DFT results

We ran DFT-LDA on V2CGa [R-3m] and found that its density of states within about 0.2 eV of the Fermi energy is 0.620 states/eV per atom and its Fermi velocity averaged over the Fermi surface is 3.149 10⁵ m/s.
When intermetallic YPtAuAg [I-4m2] (+1% uniaxial strain along [001], other dimensions held) is calculated with GGA-PBEsol, the density of states within about 0.2 eV of the Fermi energy is 0.341 states/eV per atom, the Fermi velocity averaged over the Fermi surface is 5.972 10⁵ m/s, the total energy per atom referenced to zero strain is 1.113 meV/atom and the longitudinal stress in uniaxial tension (+) or compression (−) is 2.046 GPa.